First-principles data

Crystal	Space group	Case	Theory	Remark	Result
BaCa2Bi2	P-3m1	element: Ca	PBEsol, harmonic	-	lowest zone-centre optic phonon wavenumber calculated with PBEsol (negative when imaginary) 54 cm⁻¹; highest Γ-point phonon frequency without LO-TO splitting (PBEsol) 170 cm⁻¹; minimum phonon wavenumber over wave vectors that double the unit cell (DFT-PBEsol, negative when imaginary) 36 cm⁻¹; most negative imaginary-mode wavenumber calculated with the PBEsol functional (0 if none) 0 cm⁻¹; maximum phonon frequency (PBEsol) 197 cm⁻¹; centroid of the PBEsol phonon density of states 101 cm⁻¹
ScAu4	I4/m	-	DFT-PBEsol	-	ratio of the largest to the smallest principal resistivity 1.04; smallest principal value of the phonon-limited resistivity tensor at room temperature 9.43 μΩ-cm; square-wire resistivity ρ (w = 8 nm, T = 300 K) 25.6 μΩ-cm
CsSbSe2	C2/c	-	G0W0 from r2SCAN (with r2SCAN's spin-orbit coupling added)	-	calculated G0W0+SOC direct band gap 2.72 eV; calculated difference between the direct and fundamental band gaps (G0W0+SOC) 0.00 eV
Cu9Ga13S24	P-4	-	HSE06+D3	-	mean atomic volume 18.7 A^3/atom
ZrSiPo	P4/nmm	-	rev-vdW-DF2	-	DOS at the Fermi level 0.277 per eV per atom
Cs2LuF5	Imm2	-	DFT-HSE06	-	calculated minimum direct energy gap 8.61 eV
Li4PdH4	P4/nmm	-	DFT-r2SCAN	-	mass density 2.79 g/cm³; energy above the lowest-energy combination of other phases 9 meV/atom; cohesive energy Ec 2.65 eV per atom; DOS at the Fermi level 0.04 per eV per atom
TaW3N	P4/nmm	-	DFT-r2SCAN	-	calculated VBM–CBM gap 0.00 eV
Ti2Re	P-3m1	-	linear response in PBEsol	-	total EPC strength 0.41
Li4CuAlSi2	P-4m2	-	r2SCAN+rVV10	-	magnetization M 0.00 μB per atom
Ca2Lu5As5	I4/mmm	-	DFT-r2SCAN	-	magnetization M 0.05 μB per atom
ScCrC2	Pmmn	-	DFT-r2SCAN	-	mass density 4.87 g/cm³; energy above the lowest-energy combination of other phases 20 meV/atom; cohesive energy Ec 6.05 eV per atom; DOS at the Fermi level 0.18 per eV per atom
K2AgP	Cmcm	-	r2SCAN+rVV10	without LO-TO splitting	highest Γ-point phonon frequency 301 cm⁻¹
SrAlSi	P-6m2	-	DFT-PBEsol	-	square-wire resistivity ρ (w = 8 nm, T = 300 K) 52.0 μΩ-cm
K3Cu3P2	R-3m	-	DFT-HSE06	-	calculated minimum direct energy gap 2.07 eV; mass density 3.22 g/cm³
LuHSe	P-6m2	carriers: holes	PBEsol, with the gap widened to HSE06's	-	optical dielectric constant ε∞ with the gap opened to match HSE06 8.1; static relative permittivity εr with the bandgap opened to match HSE06 16.0